Computed values

Formula, Symmetry, Case, Method, Remark, Result
reaction Mo(NH2)Cp2* + H* → Mo(NH2)(Cp)* + CpH* on Mo/N-terminated β-Mo2N(001), -, -, harmonic transition-state theory on r2SCAN+rVV10//rev-vdW-DF2, "the same calculation in rev-vdW-DF2 missed its lab check on barriers; an adsorbate's ring lies on the surface, and has nearly left its metal; only an estimate, as no saddle converged", "200 °C forward rate constant per site at unit coverages, log10(k/s⁻¹) -9.2; 300 °C forward rate constant per site at unit coverages, log10(k/s⁻¹) -5.3; 400 °C forward rate constant per site at unit coverages, log10(k/s⁻¹) -2.6"
AlN(0001) terminated by NH2 on 75 % and NH3 on 25 % of the top-layer Al atoms, -, "one impact of a neutral 25 eV Ar atom, incident along the normal, on a line that passes 0.88 Å from H 0.5 Å above the top and 0.77 Å from H 0.3 Å above the top, slab at 0 K", r2SCAN molecular dynamics, "not checked against measurements; one trajectory, not a mean", "θ_f (scattered Ar, from normal) 15 °; deflection angle of the reflected Ar from its incoming direction 165 °"
solid Os(C14H15)(C5Me5) (C14H15 has SMILES Cc1c2c(c(C)[c-]3cccc13)CCC2), -, "hypothetical P-1 molecular crystal with 2 formula units in the primitive cell, packing taken from the Ru analog", rev-vdW-DF2, this method missed its lab check on differences between like compounds; this functional's sublimation energies depend on the pseudopotentials, energy of sublimation in the static-lattice approximation 137.9 kJ mol⁻¹; ΔH_sub(298 K) 133.6 kJ mol⁻¹; energy required to separate the crystal into isolated molecules frozen at their crystal geometry 140.9 kJ mol⁻¹; conformational energy change from the in-crystal to the relaxed gas-phase geometry -3.0 kJ mol⁻¹
TaN, P-62m, "Mg migration by the vacancy mechanism, on Ta's site, paired with a vacancy of Ta", r2SCAN, -, QTAIM (Bader) net atomic charge of Mg at the saddle point 1.73 e; transition-state magnesium magnetic moment 0 μB; saddle-point relaxation volume 0.2 Å3; d_min(Mg-N) at the TS 2.10 Å
hydroxylated monoclinic HfO2 (-111) facet with 2.3 terminal OH and 2.3 μ-OH groups per nm², -, "Cl atom (bonded to Hf of the surface) of intact adsorbed SOCl2, areal coverage of 0.76 per square nanometer", r2SCAN ΔSCF on r2SCAN+rVV10 geometries, "its lab check passed, but had no case like this; partly dissociated, with a bond stretched by over 18%; at best metastable, as a reacted form is lower", "Cl 2p3/2 core ionization energy (relative to the vacuum level of the surface with no adsorbate, calibrated using one experimental peak) 203.16 eV"
a single W adatom on Cu(111) with Cr in a quarter of its top layer, -, -, PBEsol, not checked against measurements; functionals disagree on its spin; the added element's arrangement is assumed, exchange diffusion barrier with a surface atom 1.457 eV
hafnon (hafnium orthosilicate), -, "nearest-neighbor N(O)–N(O) pair, charge state +1, total spin 1/2, approximate point group C1", DD-PBE0 on HSE06 geometries, "a lower, rearranged state exists", total spin-up minus spin-down population of the Hf atoms 0.03 electrons; total spin-up minus spin-down population of the N atoms 0.84 electrons; total spin-up minus spin-down population of the O atoms 0.09 electrons; total spin-up minus spin-down population of the Si atoms 0.04 electrons
uncovered GaN(10-10) surface, -, "reaction MeOH → OMe* + H* (dissociative adsorption), surface supercell of 0.99 nm²", ωB97M-V//r2SCAN+rVV10, not checked against measurements, "energy of adsorption before reaction, with negative values for bound states -1.23 eV; reaction energy from separated reactants to product -2.16 eV; reaction energy relative to the separated reactants, product at the best site found -2.44 eV"
ScF3(100) at its fivefold site, -, "reaction Sc* + 3 F* + 2 N2H4(g) → Sc vacancy + ScF3(N2H4)2(g) at a top Sc atom (originally bonded to 5 F), 1.62 nm² cell", r2SCAN+rVV10, not checked against measurements; includes a rearrangement of the surface; the vacancy's form may be peculiar to r2SCAN+rVV10, "overall reaction energy, normalised to the number of atoms removed 2.67 eV"
rock-salt lead(II) selenide, Fm-3m, Mn(i), r2SCAN+rVV10, a lower state may be missing, "no. of unpaired electrons for defect charge +2 5; local magnetic moment on the Mn atom in charge state +2, within its PAW sphere 4.20 μB"
clean RuAl(110) slab, -, "surface Ru atom (bonded to 6 Al and 4 Ru, and to 2 C of the adsorbate; 0.1 Å above the adsorbate-free surface's top heavy atom; one of 2 alike) beside intact adsorbed Pt(MeCp)Me3, areal coverage of 1.00 per square nanometer", PBEsol ΔSCF on r2SCAN+rVV10 geometries, "its lab check passed, but had no case like this; partly dissociated, with a bond stretched by over 18%; its calibration, in a metal, may not carry over; at best metastable, as a reacted form is lower", "Ru 3d5/2 core-level binding energy (CLBE, Fermi-level reference, aligned to one measured peak) 278.87 eV"
gas-phase ion-pair formation e⁻ + MnCp(CO)2(PF3) → Mn(CO)2(PF3)⁺ + Cp⁻ + e⁻, -, -, PBE0-D3(BJ)//ωB97X-D3(BJ), not checked against measurements; the double hybrid and the other functionals disagree, 0 K thermochemical threshold energy 9.46 eV